r²SCAN predicts that Ni3Si (Pm-3m) (L12 structure, in tension along [110], other stresses relaxed) (remark: past the first instability in r2SCAN) has a Ni-Si bond length (most elongated bond of this type) under a tensile strain of 5% of 2.571 Å, a Ni-Si bond length (most elongated bond of this type) under a tensile strain of 7.5% of 2.632 Å, a Ni-Si bond length (most elongated bond of this type) under a tensile strain of 8.1% of 2.647 Å, a Ni-Si bond length (most elongated bond of this type) under a tensile strain of 8.8% of 2.663 Å, a Ni-Si bond length (most elongated bond of this type) under a tensile strain of 9.3% of 2.676 Å and a Ni-Si bond length (most elongated bond of this type) under a tensile strain of 10% of 2.693 Å.